formula	case	functional	remark	binding energy relative to the free atom (positive = bound) [eV]
single Mo adatom on bare hexagonal La2O3(0001)	not reacted with the substrate	rev-vdW-DF2	the same calculation in r2SCAN+rVV10 missed its lab check	1.18
single Ti atom adsorbed on the pristine β-Si3N4(0001) surface	surface reaction allowed	rev-vdW-DF2	the same calculation in r2SCAN+rVV10 missed its lab check; it reacts with the surface, and a lower structure may well be missing; the surface is metastable, as it has a lower form	7.78
Mn monomer on bare ZrN(100)	not reacted with the substrate	RPBE	the same calculation in r2SCAN+rVV10 missed its lab check	1.47
a single Bi adatom on Pt(111)	unreacted with the surface	r2SCAN+rVV10	this method missed its lab check; the program warned about an electronic state	4.62
single Sn atom adsorbed on TiN(111) with a complete F overlayer at the bulk-continuation N sites	not reacted with the substrate	PBEsol	the same calculation in r2SCAN+rVV10 missed its lab check; rests on an intact structure that is metastable against reacting with the surface; the program warned about an electronic state; an idealized termination	0.29
single magnesium adatom on the clean (001) face of tetragonal W2N isostructural with β-Mo2N	not reacted with the substrate	r2SCAN+rVV10	this method missed its lab check; the program warned about an electronic state; the slab's magnetism may be an artefact; the surface is metastable, as it has a lower form	2.21
a single Ag adatom on bare rutile TiO2(110)	unreacted with the surface	r2SCAN+rVV10	this method missed its lab check; depends on the slab's thickness	1.08
single Sn adatom on Si(111) passivated by one CH3 per top-layer Si atom	not reacted with the substrate	HSE06+D3(BJ)//r2SCAN+rVV10	the same calculation in r2SCAN+rVV10 missed its lab check	0.48
single Sn adatom on a free monolayer of MoS2, with one top S in 16 missing	not reacted with the substrate	PBEsol	the same calculation in r2SCAN+rVV10 missed its lab check; the program warned about an electronic state	3.60
Sb monomer on bare NiAl(110)	not reacted with the substrate	r2SCAN+rVV10	this method missed its lab check	3.72
Nb/wurtzite ZnO(10-10) (single adatom, bare surface)	not reacted with the substrate	r2SCAN+rVV10	this method missed its lab check; rests on an intact structure that is metastable against reacting with the surface	3.43
a single Zn adatom on Ru(0001), with a full layer of H in fcc hollows	unreacted with the surface	r2SCAN+rVV10	this method missed its lab check	0.70
a single W adatom on bare Si0.5Ge0.5(100), with buckled dimers (p(2×2))	including any reaction with the surface	HSE06+D3(BJ)//r2SCAN+rVV10	the same calculation in r2SCAN+rVV10 missed its lab check; may include a change of the surface itself; it reacts with the surface, and a lower structure may well be missing	5.25
a single Fe adatom on bare AlN(10-10)	unreacted with the surface	HSE06+D3(BJ)//r2SCAN+rVV10	the same calculation in r2SCAN+rVV10 missed its lab check	2.46
a single In adatom on bare WC(0001), ending in W	unreacted with the surface	r2SCAN+rVV10	this method missed its lab check	3.02
one Ti atom adsorbed on (2×1)-O/W(110) with 1/2 ML O at 3-fold hollow sites	surface reaction allowed	r2SCAN+rVV10	this method missed its lab check; it reacts with the surface, and a lower structure may well be missing	5.08
a single Re adatom on monolayer MoSe2	unreacted with the surface	rev-vdW-DF2	the same calculation in r2SCAN+rVV10 missed its lab check; rests on an intact structure that is metastable against reacting with the surface	1.39
Ru adatom/4H-SiC(0001):H (one H on each outermost Si)	surface reaction allowed	PBEsol	the same calculation in r2SCAN+rVV10 missed its lab check; it reacts with the surface, and a lower structure may well be missing	5.08
Ag monomer on bare RuO2(110)	not reacted with the substrate	r2SCAN+rVV10	this method missed its lab check; the slab's magnetism may be an artefact	1.71
single Cu_ad on bare, dimerized Ge(100) (buckled, p(2×2))	not reacted with the substrate	rev-vdW-DF2	the same calculation in r2SCAN+rVV10 missed its lab check; an atom lies within the surface	3.08
single Bi atom adsorbed on the pristine β-Mo2N(001) surface	not reacted with the substrate	RPBE	the same calculation in r2SCAN+rVV10 missed its lab check	3.39
isolated Mn atom adsorbed on the basal plane of single-layer 1T-HfS2	not reacted with the substrate	rev-vdW-DF2	the same calculation in r2SCAN+rVV10 missed its lab check	2.67